Calculated properties

Within r2SCAN+rVV10, a (11-20)-oriented surface of trigonal CdZn4Te5 in P3m1, trigonal is found to have a surface energy of 0.36 J/m2.

A (211)-oriented surface of chalcopyrite silver aluminum telluride was studied in r²SCAN, where its surface energy equals 0.41 J/m2.

Within r²SCAN, a (1-20)-oriented surface of triclinic GdCd5AlSn5Sb3As9 in P1, triclinic is found to have a surface energy of 0.57 J/m2.

A (01-11)-oriented surface of trigonal NiCuBi2 in P-3m1, trigonal (non-spin-polarized) was studied in r²SCAN, where its surface energy equals 0.71 J/m2.

Within r²SCAN, a (10-2)-oriented surface of monoclinic InAlCl4 in P21/c, monoclinic is found to have a surface energy of 0.06 J/m2.

A (10-10)-oriented surface of trigonal Zn19S18 in P3m1, trigonal was studied in r²SCAN (remark: may be polar), where its surface energy equals 0.88 J/m2.

A (101)-oriented surface of tetragonal Nb5Ge3 in I4/mcm, tetragonal was studied in r²SCAN, where its surface energy equals 1.94 J/m2.

Within r²SCAN, a (201)-oriented surface of tetragonal Zn8Ga4TaSb3N16 in P-4, tetragonal (remark: may be polar) is found to have a surface energy of 1.85 J/m2.